DFT results

[DD-r2SCAN] baddeleyite-type hafnium(IV) oxide, complex formed by Nb substituting for Hf and a vacant O site, on O bonded to 3 Hf at 2.08 Å on average, magnetization 0 μB per cell at charge +3 and 1 μB per cell at charge +2 (remark: the pair isn't bound at some charges; such values missed their lab check): reorganization energy in charge state +3, from the optimized geometry of charge state +2 = 1.13 eV, electron–phonon coupling strength (Huang–Rhys factor) in charge state +3, from the geometry of charge state +2 = 27, energy of the effective phonon mode at charge +3, 1D configuration coordinate for the +3/+2 transition = 35 meV, reorganization energy in charge state +2, from the optimized geometry of charge state +3 = 1.16 eV, electron–phonon coupling strength (Huang–Rhys factor) in charge state +2, from the geometry of charge state +3 = 26, energy of the effective phonon mode at charge +2, 1D configuration coordinate for the +3/+2 transition = 38 meV